Computed values

[r2SCAN+rVV10 on rev-vdW-DF2 geometries] W(110) (clean surface), ordered monolayer of the alkyne C14H26 (R-C≡CH → RCC* + ½ H2, R = dodecyl), 4.72 molecules per nm², 1 per cell (remark: not checked against measurements): reaction energy per molecule relative to the uncoated surface and gas-phase molecules (negative = favorable) = -4.96 eV, WF of the uncoated surface = 5.02 eV
[optB88-vdW on rev-vdW-DF2 geometries] Ru(0001) (clean surface), ordered monolayer of the sulfonic acid C12H26O3S (R-SO3H → RSO3* + ½ H2, R = dodecyl), 4.54 molecules per nm², 2 per cell (remark: not checked against measurements): reaction energy per molecule relative to the uncoated surface and gas-phase molecules (negative = favorable) = -3.23 eV
[optB88-vdW on rev-vdW-DF2 geometries] pristine (001) facet of monoclinic-phase WO3, ordered monolayer of the thiol C6H5F9S (R-SH → RS* + H*, R = 1H,1H,2H,2H-perfluorohexyl, H* on a surface anion), 3.69 molecules per nm², 2 per cell (remark: not checked against measurements; protons moved, so the layer isn't quite the equation's product): reaction energy per molecule relative to the uncoated surface and gas-phase molecules (negative = favorable) = -1.73 eV
[optB88-vdW on rev-vdW-DF2 geometries] bare Cu2O(111), ordered monolayer of the carboxylic acid C12H22O2 (R-COOH → RCOO* + H*, R = undec-10-enyl, H* on a surface anion), 3.23 molecules per nm², 1 per cell (remark: not checked against measurements; a non-stoichiometric surface may be more stable; protons moved, so the layer isn't quite the equation's product; includes a rearrangement of the surface): reaction energy per molecule relative to the uncoated surface and gas-phase molecules (negative = favorable) = -2.70 eV
[BEEF-vdW on rev-vdW-DF2 geometries] surface-hydroxylated alpha-Al2O3(0001) with bridged OH groups at an areal density of 15.3 nm⁻², ordered monolayer of the aminosilane C10H17NSi (O-H* + R-SiMe2(NMe2) → O-SiMe2R* + HNMe2, R = phenyl), 3.41 molecules per nm², 2 per cell (remark: not checked against measurements; includes a rearrangement of the surface): reaction energy per molecule relative to the uncoated surface and gas-phase molecules (negative = favorable) = 1.32 eV
[optB88-vdW on rev-vdW-DF2 geometries] bare (101) surface of anatase TiO2, ordered monolayer of the carboxylic acid C7H6O2 (R-COOH → RCOO* + H*, R = phenyl, H* on a surface anion), 5.17 molecules per nm², 2 per cell (remark: not checked against measurements; protons moved, so the layer isn't quite the equation's product): reaction energy per molecule relative to the uncoated surface and gas-phase molecules (negative = favorable) = -1.59 eV
[BEEF-vdW on rev-vdW-DF2 geometries] bare Cu(100), ordered monolayer of the thiol C12H10S (R-SH → RS* + ½ H2, R = biphenyl-4-yl), 3.94 molecules per nm², 2 per cell (remark: not checked against measurements; without the metal adatoms that real thiolates bind): reaction energy per molecule relative to the uncoated surface and gas-phase molecules (negative = favorable) = -1.71 eV
[rev-vdW-DF2] bare monoclinic HfO2(-111), ordered monolayer of the phosphonic acid C11H25O4P (R-PO(OH)2 → RPO3H* + H*, R = 11-hydroxyundecyl, H* on a surface anion), 2.29 molecules per nm², 1 per cell (remark: not checked against measurements; protons moved, so the layer isn't quite the equation's product): reaction energy per molecule relative to the uncoated surface and gas-phase molecules (negative = favorable) = -4.40 eV, SAM formation energy per area vs the unfunctionalized surface and gas-phase precursor (favorable when negative) = -10.1 eV/nm²
[rev-vdW-DF2] H/Si(111) (1 ML, on-top sites), ordered monolayer of the alkene C20H40 (Si-H* + R-CH=CH2 → Si-CH2CH2R*, R = octadecyl), 3.13 molecules per nm², 2 per cell (remark: not checked against measurements): reaction energy per molecule relative to the uncoated surface and gas-phase molecules (negative = favorable) = -2.79 eV, SAM formation energy per area vs the unfunctionalized surface and gas-phase precursor (favorable when negative) = -8.7 eV/nm²
[rev-vdW-DF2] bare Co(0001), ordered monolayer of the phosphonic acid C2H7O3P (R-PO(OH)2 → RPO3H* + ½ H2, R = ethyl), 3.17 molecules per nm², 1 per cell (remark: not checked against measurements): reaction energy per molecule relative to the uncoated surface and gas-phase molecules (negative = favorable) = -1.74 eV, SAM formation energy per area vs the unfunctionalized surface and gas-phase precursor (favorable when negative) = -5.5 eV/nm², WF of the uncoated surface = 5.23 eV
[rev-vdW-DF2] bare Mo(110), ordered monolayer of the phosphonic acid C4H11O3P (R-PO(OH)2 → RPO3* + H2, R = butyl), 4.77 molecules per nm², 1 per cell (remark: not checked against measurements): reaction energy per molecule relative to the uncoated surface and gas-phase molecules (negative = favorable) = -3.43 eV, SAM formation energy per area vs the unfunctionalized surface and gas-phase precursor (favorable when negative) = -16.3 eV/nm², WF of the uncoated surface = 4.83 eV